Computed values

Task: estimate the DD-RSH-CAM result for a substitutional Ru impurity at the B site in Al7BN8 (No. 8) (an ordered alloy).
Answer: minimum stable charge state -2 e